Task: estimate the MACE-MPA-0 (machine-learned potential) result for Co3In2 in P4/mmm.
Answer: bulk elastic modulus 132 GPa

Task: estimate the PET-MAD-S 1.6 (machine-learned potential) result for InPbPt10 in Pmmm.
Answer: bulk elastic modulus 184 GPa

Task: estimate the DFT (PBEsol) result for Ir2PbGa2 in P63/mmc.
Answer: bulk elastic modulus 134 GPa

Task: estimate the DFT (PBEsol) result for Tl2Se in P-3m1.
Answer: bulk elastic modulus 22 GPa

Q: What does HSE06 hybrid DFT give for Ba2CoAgN in P4/mmm?
A: The bulk elastic modulus is 59 GPa.

Task: estimate the PET-MAD-S 1.6+D3(BJ) (machine-learned potential) result for C5H5F3GaN in P21/c.
Answer: bulk elastic modulus 14 GPa

Q: What does MACE-MPA-0 (machine-learned potential) give for Al4Fe7Ga in P-3m1?
A: The bulk elastic modulus is 148 GPa.

Task: estimate the DFT (PBEsol) result for Hf3ZrN2Te2 in P3m1.
Answer: bulk elastic modulus 156 GPa